At the r2SCAN+rVV10 level, the reaction Y-O-H* + SiH3(NiPr2) → Y-O-SiH3* + HNiPr2 (next cycle's ligand exchange; following O-H* + YCp3 → O-Y(C5H5)2* + CpH and then O-Y(C5H5)2* + H2O → O-Y(C5H5)(OH)* + CpH and then O-Y(C5H5)(OH)* + H2O → O-Y(OH)2* + CpH; the grafted Y is bonded to three O and one OH of the surface) on hydroxylated α-cristobalite SiO2(101) (single silanols, 4.9 OH/nm²) (1.63 nm² supercell) (remark: a surface group had already gained or lost an atom, unlike in the equation; the reference surface relaxed to a lower form; the starting fragment isn't quite the equation's) shows a position of the slab's highest filled level on the vacuum scale following the reaction and release of any volatile product of -7.17 eV, a vacuum-aligned lowest empty level of the slab after reaction and purge of any gaseous product of -1.59 eV and an outward dipole moment change Δμ per cell after the reaction step, relative to the surface before it, excluding any gas-phase product of -0.33 e Å.